Simulation summary

According to r2SCAN+rVV10, an unsupported 8-cation-layer Hf₀.₅Zr₀.₅O₂ (1̄11) slab cleaved from the monoclinic P21/c phase (alternately stacked hafnium and zirconium planes, uncoated) (remark: not checked against measurements) has a CN_eff (cation layer 1 from the higher-E_vac side) of 5.8, a CN_eff (cation layer 2 from the higher-E_vac side) of 6.8, a CN_eff (cation layer 3 from the higher-E_vac side) of 6.7, a CN_eff (cation layer 4 from the higher-E_vac side) of 6.7, a CN_eff (cation layer 5 from the higher-E_vac side) of 6.7 and a CN_eff (cation layer 6 from the higher-E_vac side) of 6.7. At the r2SCAN+rVV10 level, an unsupported (111) nanosheet comprising 5 cationic layers of orthorhombic Pca21-HfO₂ (polar direction c, 3 O → 2 N exchanges at a density of 1 per 45 Å² on each side) (remark: not checked against measurements) shows an effective coordination number (ECN) in cation layer 1, counting from the positively polarised face of 5.4, an effective coordination number (ECN) in cation layer 2, counting from the positively polarised face of 6.4, an effective coordination number (ECN) in cation layer 3, counting from the positively polarised face of 6.8, an effective coordination number (ECN) in cation layer 4, counting from the positively polarised face of 6.6 and an effective coordination number (ECN) in cation layer 5, counting from the positively polarised face of 5.2. At the r2SCAN+rVV10 level, a free-standing (110) slab of tetragonal (P42/nmc) ZrO₂ with 12 cation layers (indices defined for lattice constants 3.6, 3.6, 5.2 Å, nothing adsorbed) (remark: not checked against measurements; it may have no barrier to the lower form; only metastable) shows an effective coordination number (ECoN) of cation layer 1, counted from the surface (average of the two surfaces) of 4.7, an effective coordination number (ECoN) of cation layer 2, counted from the surface (average of the two surfaces) of 6.0, an effective coordination number (ECoN) of cation layer 3, counted from the surface (average of the two surfaces) of 6.7, an effective coordination number (ECoN) of cation layer 4, counted from the surface (average of the two surfaces) of 6.8, an effective coordination number (ECoN) of cation layer 5, counted from the surface (average of the two surfaces) of 6.7 and an effective coordination number (ECoN) of cation layer 6, counted from the surface (average of the two surfaces) of 6.7.